Calculated properties

ordered Hf0.75Zr0.25O2 in P-42m, No. 111 was studied in LDA, where its conduction-band effective mass equals 0.83 mₑ.